First-principles data

hexagonal La2O3 (No. 164), zirconium-for-lanthanum substitution paired with a fluorine-for-oxygen substitution (Zr_La–F_O), ground-state configuration in each charge state / DFT-HSE06 (remark: not checked against measurements) / (0/+1) donor level above the valence band: 4.68 eV / pressure coefficient of the (+1/0) transition level relative to the valence band maximum: 10 meV/GPa / pressure coefficient of the depth of the (+1/0) charge transition level below the conduction band edge: -5 meV/GPa
a-InGaZnO4 obtained at a quenching rate of 3 K ps⁻¹, In atom (bonded to 5 O; 2.94 Å from the defect) at interstitial H (charge +1; as a hydroxyl; nearest metals Zn at 2.3 Å, Zn at 2.4 Å, Zn at 2.5 Å, Ga at 2.6 Å and In at 2.9 Å) / LAK on r2SCAN geometries (remark: such values missed their lab check, which had only other elements; a learned potential made the glass; includes a lasting rearrangement of the glass) / C_Q (e²qQ/h) of ¹¹⁵In: 370 MHz
HCl-modified H-Si(111) (originally one H on each top Si, 5.2 HCl/nm² added), recoil ejection of SiHCl2 from the surface, SiHCl2 group with 1 Si–Si back-bond and its Si at 2.82 Å below the outermost atom, launched as a whole along the outward normal, 1.15 nm² surface cell, T = 0 K / PBEsol on r2SCAN geometries (remark: the same calculation in r2SCAN missed its lab check on differences between elements' cohesive energies) / energy cost of removing a neutral SiHCl2 group with both fragment and surface held rigid: 3.04 eV
regular Si–O bond in the interfacial region of HfO2 on Si(001), 0.1 Å into the Si from interface 2, the lower (001) face of Si against HfO2, total charge 0, reaction: Si-O + H2 → Si-H + H-O / DFT-r2SCAN (remark: one path at one site in one model; the products have a lower arrangement; only H's modes are counted; not checked against measurements) / zero-point energy contribution to the forward reaction barrier for hydrogen (¹H): 0.040 eV / zero-point energy of the transition state minus that of the reactant state, with deuterium: 0.028 eV / ΔZPE‡_rev (H): -0.100 eV / ZPE correction to the reverse activation energy (D): -0.070 eV / change in reaction energy due to zero-point energy, for hydrogen: 0.139 eV / difference in zero-point energy between products and reactants, with deuterium: 0.099 eV
Ga-Zn-O in the amorphous phase (Ga:Zn at. ratio 5:1), O atom (bonded to 3 Ga; 2.63 Å from the defect) at interstitial H (charge -1; as H on metal; nearest metals Ga at 1.6 Å, Ga at 2.3 Å, Ga at 2.8 Å, Ga at 2.9 Å and Zn at 3.0 Å) / HSE06 on r2SCAN geometries (remark: such values missed their lab check; a learned potential made the glass; usually not the lowest form at this charge) / ¹⁷O NMR quadrupolar coupling parameter C_Q: 4.72 MHz
Al(CH3)3 adsorbed on Al-terminated RuAl(100) carrying 2.5 preadsorbed C2H5C5H4 per nm², cell cross-section 1.61 nm^2 / optB88-vdW//rev-vdW-DF2 (remark: the same calculation in rev-vdW-DF2 missed its lab check on clean surfaces; the clean surface's cell may differ in width; it binds differently on the clean surface) / change in adsorption energy relative to the clean surface (positive = weaker binding): 0.60 eV
a regular N atom near the interface of nitrided SiO2 on the polar faces of 4H-SiC, 1.2 Å into the amorphous SiO2 from interface 1, the Si face, (0001), of 4H-SiC against nitrided SiO2, total charge +1, reaction: H in a bond of the channel → H on the interface's N / HISS + transition-state theory with a kT/h prefactor (remark: one path at one site in one model; not checked against measurements) / order of magnitude, log10(k/s⁻¹), of the forward rate with zero-point vibrational energy correction at 125 °C: 7.7 / order of magnitude, log10(k/s⁻¹), of the forward rate with zero-point vibrational energy correction at 400 °C: 10.0 / log10(k_rev/s⁻¹) with zero-point energy correction at 125 °C: -15.3 / log10(k_rev/s⁻¹) with zero-point energy correction at 400 °C: -3.6
gaseous Se(NH2)(OtBu), name: amido(tert-butoxo)selenium / r2SCAN-D4//ωB97X-D3(BJ) (remark: not checked against measurements) / first vertical ionization energy: 8.23 eV / adiabatic ionization energy (AIE): 7.60 eV / AEA: 0.46 eV / VDE of the anion: 2.01 eV
polar orthorhombic (Pca21) HfO2 with Ba on 6.25% of the cation sites and compensating vacancies on 3.12% of the O sites, clamped to the polar phase's (001) plane at -2% biaxial strain, in its own lowest orientation, one quasi-random Hf30Ba2O62 cell / r2SCAN+rVV10 (remark: not checked against measurements) / ΔE vs. polar Pca21 film: -22.5 meV per formula unit
amorphous oxide with a metal composition of In:Ga:Zn = 2:1:1, O atom (bonded to 2 In and 2 Zn; 2.90 Å from the defect) at an O vacancy (charge 0; the missing O was bonded to 2 In, 1 Ga and 1 Zn; nearest metals Ga at 2.2 Å, Zn at 2.2 Å, In at 2.3 Å, In at 2.6 Å and In at 3.0 Å) / DFT-r2SCAN (remark: not checked against measurements; a learned potential made the glass; includes a lasting rearrangement of the glass; with the core hole its sign may differ) / initial-state O 1s binding energy relative to the average for oxygen in the defect-free film: -0.05 eV / change in the atom's initial-state O 1s binding energy on introducing the defect: 0.22 eV
orthorhombic NiSi (No. 62), phosphorus at an interstitial site (P_i), other low-lying configuration, P substitutes for an Si that moves to an Ni site, 5 Ni and 2 Si neighbours, Ni atoms off ideal positions, 0.29 Å from the nearest ideal Si site / DFT-r2SCAN (remark: rough, from a coarse k-mesh) / Ω_rel: 18.2 Å³
clean Si0.5Ge0.5(100) with the p(2×2) buckled-dimer reconstruction, one impact of a neutral 25 eV Ar atom, perpendicular impact, aimed 0.80 Å laterally from a surface Ge atom at the very top and 1.81 Å from a deeper Ge atom 1.5 Å beneath the top, 0 K slab / DFT-r2SCAN (remark: not checked against measurements; one trajectory, not a mean) / net energy change of the relaxed slab plus any departed species at rest, relative to the pristine slab and the free projectile: 1.65 eV
Ge-Sn bond oxidation in an aqueous medium with H2O2 as the oxidizing agent (GeSn represented by a GeF3-SnH3 cluster), 3 additional explicit water molecules, 1 M etchant, stepwise oxidation / PBE0-D3(BJ)/SMD//B3LYP-D4 (remark: this method missed its lab check) / Gibbs energy of the fourth transition state relative to the separated reactants (Ge-O forms and O-O breaks, 25 °C): 89.9 kJ/mol
pre-reaction complex of the gas-phase ligand exchange NbHCl4 + BH3 → NbH2Cl3 + BH2Cl, spin singlet / ωB97M-V//ωB97X-D3(BJ) (remark: not checked against measurements) / ΔH_298 with respect to the isolated reactants: -111.9 kJ/mol
[Ba(C3H3O4)(H2O)8]+ in water, capped square antiprismatic, singlet, ligand bound by 1 carboxyl O, protonated at carboxyl O; ligand, in any protonation state: malonate / ωB97M-V/SMD//B3LYP-D4 with 12 explicit outer waters / total outer-water charge (IAO): 0.30 e
orthorhombic TiSi2 (No. 63), W impurity, rich limits from the elemental reference phases or the onset of spontaneous vacancy formation, neglecting secondary compound phases / PBEsol on r2SCAN geometries (remark: the same calculation in r2SCAN missed its lab check; this route is in doubt) / Q (V_Ti mechanism, equilibrium, Ti-rich, from the most stable site): 9.15 eV / equilibrium E_a for Ti-vacancy-assisted diffusion from the ground-state site, Si-rich: 6.29 eV
In2O3 in the amorphous state, In atom (bonded to 5 O; to 4 O without the defect; 3.61 Å from the defect) at interstitial H (charge -1; as a hydroxyl; nearest metals In at 2.6 Å, In at 2.7 Å, In at 2.8 Å, In at 3.5 Å and In at 3.6 Å) / DFT-r2SCAN (remark: not checked against measurements; a learned potential made the glass; the structure isn't a minimum in HSE06; it may ionize in a larger cell; metals trap two of the electrons, and in HSE06 such forms are almost never as stable as charge +1; includes a lasting rearrangement of the glass; without the cell's charged background, about 0.2 eV higher per unit of positive charge; with the core hole its sign may differ) / initial-state In 1s binding energy relative to the average for indium in the defect-free film: 0.37 eV / change in the atom's initial-state In 1s binding energy on introducing the defect: 0.03 eV
gadolinium-doped HfO2, antipolar orthorhombic phase (Pbca), 12.5% of cation sites doped, 3.12% of oxygen sites vacant as compensation, +2% biaxial strain relative to the polar phase's (001) plane, lowest-energy orientation for this phase, one Hf28Gd4O62 SQS cell / HSE06 on r2SCAN+rVV10 geometries (remark: not checked against measurements; 4f levels left out) / calculated band gap (counting any defect levels): 5.48 eV
monoclinic HfO2, tungsten-for-hafnium substitution paired with an aluminum-for-hafnium substitution (W_Hf–Al_Hf), charge -2, spin 3/2, about C1 symmetry, nucleus: Hf with 7 O at 2.03 to 2.27 Å, 3.12 Å from the atom with the most spin / r2SCAN on HSE06 geometries / Voronoi atomic spin population ρ: 0.011 electrons
3C-SiC (F-43m), Au on Si's site, 3C polytype, charge -1, spin 1, about C3v symmetry, nucleus: Si with 4 C at 1.82 to 1.90 Å, 3.06 Å from the atom with the most spin, mean of 3 alike / r2SCAN on HSE06 geometries (remark: the ground state is unsure) / Voronoi atomic spin population ρ: 0.012 electrons
In-Ga-O in the amorphous phase (In:Ga at. ratio 2:1), O atom (bonded to 4 In; 3.96 Å from the defect) at interstitial H (charge +1; as a hydroxyl; nearest metals In at 2.5 Å, In at 2.6 Å, In at 2.7 Å, In at 2.7 Å and Ga at 3.2 Å) / DFT-r2SCAN (remark: not checked against measurements; a learned potential made the glass; without the cell's charged background, about 0.2 eV higher per unit of positive charge; with the core hole its sign may differ) / initial-state O 1s binding energy relative to the average for oxygen in the defect-free film: 0.11 eV / change in the atom's initial-state O 1s binding energy on introducing the defect: 0.01 eV
parallel bilayer van der Waals heterostructure of MgBr2 on ZrSe2 undergoing interlayer sliding from AbC AbC to AbC BcA, site order bottom to top, uppercase = anion, coherently strained layers / optB86b-vdW (remark: not checked against measurements) / a: 3.786 Å / change in the electrostatic potential offset (upper vacuum plateau minus lower): -58.3 mV / out-of-plane 2D switchable polarisation (magnitude of ΔP_z/2): 0.258 pC/m
Cr(CO)4(N2)⁻ + CO dissociation channel of gas-phase Cr(CO)5(N2)⁻ (a loose complex of fragments) / ωB97M-V//ωB97X-D3(BJ) (remark: not checked against measurements; the double hybrid and the other functionals disagree) / dissociation energy at 0 K: 1.03 eV
β-Si3N4(0001) (NH2: 6.0 nm⁻², NH: 6.0 nm⁻²), band of the bend of NH bonded to two Si (mixed with the torsion of NH2 bonded to Si; the 3rd highest in wavenumber of 3 such; one mode per cell) at the reacting site before the step N-HfCl3* + NH3 → N-HfCl2(NH2)* + HCl (earlier: HfCl4 binds at N-H and loses Cl as HCl), supercell cross-section 1.5 nm² / rev-vdW-DF2 (remark: not checked against measurements) / IR band intensity per simulation cell (electric field along the surface normal): 0.4 km/mol